Computed values

Y-Mg-Pd compound Y2MgPd in P4/mmm, No. 123
functional: r²SCAN
imaginary part of the interband dielectric function at 3 eV: 6.3
imaginary part of the interband dielectric function at 5 eV: 8.2

La4Pt2O in I4/mmm
functional: r²SCAN
imaginary part of the interband dielectric function at 0.5 eV: 63
imaginary part of the interband dielectric function at 0.75 eV: 33
imaginary part of the interband dielectric function at 1 eV: 21
imaginary part of the interband dielectric function at 1.25 eV: 17
imaginary part of the interband dielectric function at 1.5 eV: 13
imaginary part of the interband dielectric function at 2 eV: 14

Sr-Mg-Zn-In compound SrMg2ZnIn in I4mm, No. 107
functional: r²SCAN
imaginary part of the interband dielectric function at 0.5 eV: 37
imaginary part of the interband dielectric function at 0.75 eV: 19
imaginary part of the interband dielectric function at 1 eV: 14
imaginary part of the interband dielectric function at 1.25 eV: 13
imaginary part of the interband dielectric function at 1.5 eV: 13
imaginary part of the interband dielectric function at 2 eV: 13

Mg-Pd-Al compound Mg2PdAl in P63/mmc, No. 194
functional: r²SCAN
imaginary part of the interband dielectric function at 3 eV: 15
imaginary part of the interband dielectric function at 5 eV: 4.2

Ca-Sc-Rh compound CaScRh4 in F-43m, No. 216
functional: r²SCAN
imaginary part of the interband dielectric function at 3 eV: 11
imaginary part of the interband dielectric function at 5 eV: 6.2

Co-Ni-Cu compound CoNi4Cu in P4/mmm, No. 123
functional: r²SCAN
imaginary part of the interband dielectric function at 0.5 eV: 68
imaginary part of the interband dielectric function at 0.75 eV: 45
imaginary part of the interband dielectric function at 1 eV: 37
imaginary part of the interband dielectric function at 1.25 eV: 30
imaginary part of the interband dielectric function at 1.5 eV: 26
imaginary part of the interband dielectric function at 2 eV: 20

Pd-Cu-Al compound PdCuAl2 in Fm-3m, No. 225
functional: r²SCAN
imaginary part of the interband dielectric function at 0.5 eV: 8.6
imaginary part of the interband dielectric function at 0.75 eV: 2.0
imaginary part of the interband dielectric function at 1 eV: 0.92
imaginary part of the interband dielectric function at 1.25 eV: 1.6
imaginary part of the interband dielectric function at 1.5 eV: 3.0
imaginary part of the interband dielectric function at 2 eV: 22

Mg-Rh-In compound Mg6RhIn2 in P-62m, No. 189
functional: r²SCAN
imaginary part of the interband dielectric function at 3 eV: 12
imaginary part of the interband dielectric function at 5 eV: 2.3

Ti2S (titanium sulfide) in Pnnm, No. 58
functional: r²SCAN
imaginary part of the interband dielectric function at 3 eV: 15
imaginary part of the interband dielectric function at 5 eV: 7.4

La2AuAl3 in P63/mmc
functional: r²SCAN
imaginary part of the interband dielectric function at 3 eV: 15
imaginary part of the interband dielectric function at 5 eV: 8.3

La-Zn-Al compound La2Zn3Al5 in Ibam, No. 72
functional: r²SCAN
imaginary part of the interband dielectric function at 0.5 eV: 49
imaginary part of the interband dielectric function at 0.75 eV: 43
imaginary part of the interband dielectric function at 1 eV: 41
imaginary part of the interband dielectric function at 1.25 eV: 35
imaginary part of the interband dielectric function at 1.5 eV: 29
imaginary part of the interband dielectric function at 2 eV: 28

zirconium monosilicide in Pnma, No. 62
functional: r²SCAN
imaginary part of the interband dielectric function at 3 eV: 14
imaginary part of the interband dielectric function at 5 eV: 11